DFT results

Task: estimate the LAK result for Ga5NAs4 [R3m].
Answer: calculated band gap 0.00 eV

Task: estimate the GGA-PBE result for PtGe2 [I4/mmm].
Answer: density 10.74 g/cm³, mean distance to the nearest neighbour 2.629 Å, lattice constant a 3.626 Å, lattice constant c 8.006 Å and shortest distance from Pt to another atom 2.708 Å

Task: estimate the vdW-DF-cx result for TaVSe4 [No. 187] (spins ferromagnetic).
Answer: net moment 0.14 μB/atom

Q: What does GGA-PBEsol give for NiPt2Fe [No. 123] (+1% uniaxial strain along [001])?
A: The density of states within about 0.2 eV of the Fermi level is 0.872 states/eV per atom, the mean Fermi velocity is 3.461 10⁵ m/s, the spin polarisation near the Fermi level is -53.92 %, the largest spin moment on one atom is 3.107 μB, the energy relative to the unstrained cell is 0.719 meV/atom and the uniaxial stress, positive in tension is 1.909 GPa.

Q: What does HSE06 hybrid DFT give for Ba2Mn3As2O2 [I-4m2] (-3% uniaxial strain along [110], other dimensions held)?
A: The net moment is 0.54 μB/atom.

Q: What does GGA-PBEsol give for NiPtZr2 [No. 38] (+1.5% biaxial strain in the (001) plane)?
A: The lattice constant a is 4.198 Å, the lattice constant b is 3.421 Å, the lattice constant c is 9.929 Å, the density is 10.16 g/cm³, the mean distance to the nearest neighbour is 2.693 Å and the shortest distance from Ni to its first shell of neighbours is 2.655 Å.

Q: What does SCAN give for Sn2GeSiSe8 [Cmm2]?
A: The density of states within about 0.4 eV of the Fermi level is 0.355 states/eV per atom.

Q: What does SevenNet-l3i5 (machine-learned potential) give for paratellurite (TeO2)?
A: The energy relative to the P41212 structure is 0.26 meV/atom.

Task: estimate the PET-OMat-S (machine-learned potential) result for BiPbMnBa [No. 44] (remark: doubtful: it relaxed to a cell whose proportions differ from the given one's by over 8%).
Answer: lowest optical phonon at the zone centre (negative if imaginary) 10.54 cm⁻¹

Task: estimate the GGA-PBE result for K2NiF4-type SnBa2O4 (-1.5% biaxial strain in the (001) plane).
Answer: calculated band gap 2.93 eV

Task: estimate the MEAM (force field) result for MnCoNi6 [P4/mmm] (+4.5% biaxial strain in the (001) plane).
Answer: volume 11.5 Å³/atom

Task: estimate the r2SCAN meta-GGA result for inverse perovskite Ba3PbO [Pm-3m].
Answer: longitudinal speed of sound in a polycrystal 3.431 km/s, transverse speed of sound in a polycrystal 2.061 km/s and elastic Debye temperature 211.5 K

Q: What does DFT-LDA give for a nanosheet of MgBr2?
A: The ionization energy is 7.32 eV.

Task: estimate the GGA-PBEsol result for Zn3Cd3S5Se [No. 8].
Answer: volume 22.5 Å³/atom

Task: estimate the r2SCAN meta-GGA result for AlB4N5 [No. 160].
Answer: mean electron mass 0.48 m_e

Q: What does DFT-LDA give for GeSc2Se2Te2 [No. 44] (-2% biaxial strain in the (001) plane)?
A: The strain normal to the (001) plane is 0.457 %.

Q: What does GGA-PBEsol give for hexagonal La2O3?
A: The calculated smallest direct gap is 3.867 eV.
When La2O3 (C-form, Ia-3) is measured, the optical gap is 5.6 eV (film, onset of strong absorption, UV absorption edge).

Q: What does GGA-PBEsol give for EuPd2Si2 [I4/mmm]?
A: The volume is 17.2 Å³/atom.

Task: estimate the GGA-PBEsol result for AlGaSc2O6 [No. 187] (-1.2% biaxial strain in the (0001) plane).
Answer: lattice constant a 3.215 Å, lattice constant c 11.74 Å, density 4.464 g/cm³, mean distance to the nearest neighbour 1.935 Å, shortest distance from O to its first shell of neighbours 1.856 Å and longest distance from O to its first shell of neighbours 2.115 Å

Q: What does GGA-PBE give for ZrTiTa2Ir4Si4 [Pm] (-3% biaxial strain in the (001) plane)?
A: The lattice constant a is 6.229 Å, the lattice constant b is 3.753 Å, the lattice constant c is 7.528 Å, the density is 13.04 g/cm³, the mean distance to the nearest neighbour is 2.486 Å and the shortest distance from Ti to its first shell of neighbours is 2.627 Å.

Task: estimate the WC result for NbTa2Si6 [No. 21] (+1% biaxial strain in the (001) plane) (remark: doubtful: the average over energy may be far from the value at the Fermi level itself, and can even change the other way).
Answer: density of states within about 0.2 eV of the Fermi level 0.362 states/eV per atom

Q: What does GGA-PBEsol give for a sheet of TiBr3 (-1.5% biaxial strain in its plane)?
A: The net moment is 0.25 μB/atom.

Q: What does GGA-PBE give for ReMoS4 [No. 187] (on the lattice of MoReSe4)?
A: The density of states within about 0.2 eV of the Fermi level is 0.478 states/eV per atom.

Q: What does LAK give for orthorhombic SnPd (+1% biaxial strain in the (010) plane)?
A: The density of states within about 0.2 eV of the Fermi level is 0.219 states/eV per atom.